Calculations on ZrSSe (Se/Zr/S, bottom to top) atop monolayer HfSe2, AbC BaC stacking (site letters run upward, cations lowercase and anions uppercase, layers constrained to equal in-plane lattice constants) with rev-vdW-DF2 with spin-orbit coupling (remark: not checked against measurements) yield an absolute Γ-point VBM position (referenced to the vacuum above) of -5.528 eV, a share of the VBM partial charge density in layer 1 from the bottom of 98 %, a share of the VBM partial charge density in layer 2 from the bottom of 2 %, a conduction band minimum at M relative to the top vacuum level of -5.333 eV, a CBM weight on layer 1 from the bottom of 1 % and a CBM weight on layer 2 from the bottom of 99 %.

With HSE06 on r2SCAN+rVV10 geometries, we obtain for a bilayer of BiTeI (Te-Bi-I from the bottom) in AbC AbC stacking (stacking written from the bottom layer up, anion sites capitalized) (remark: not checked against measurements) a VBM relative to the vacuum level above (at 0.24 of the way from Γ to K) of -6.371 eV, a share of the VBM partial charge density in layer 1 from the bottom of 6 %, a share of the VBM partial charge density in layer 2 from the bottom of 94 %, an E_CBM at Γ w.r.t. the vacuum above the top surface of -4.718 eV, a CBM weight on layer 1 from the bottom of 91 % and a CBM weight on layer 2 from the bottom of 9 %.